the gas-phase dissociative ionization e⁻ + Ti(NMe2) → Ti⁺ + NMe2 + 2 e⁻ / ωB97M-V//ωB97X-D3(BJ) (remark: not checked against measurements; unsure, as CCSD(T) disagrees; a ground state's spin is unsure) / thermochemical threshold energy at 0 K 9.28 eV
Si(100)-(2×1) surface with one OH and one H per dimer and all OH groups aligned on one side of the row, reaction Mo(CO)6 → Mo(CO)5* + CO, 1.18 nm² surface unit cell, gas-phase pressure of 10 Pa / transition-state theory on ωB97M-V//r2SCAN+rVV10 (remark: r2SCAN+rVV10 missed its lab check on sticking probabilities) / log10 of the net rate per site in s⁻¹, ignoring competing reactions (150 °C) -11.0 / log10 of the net rate per site in s⁻¹, ignoring competing reactions (250 °C) -9.0 / log10 of the net rate per site in s⁻¹, ignoring competing reactions (350 °C) -7.6 / log10 of the net rate per site in s⁻¹, ignoring competing reactions (450 °C) -6.5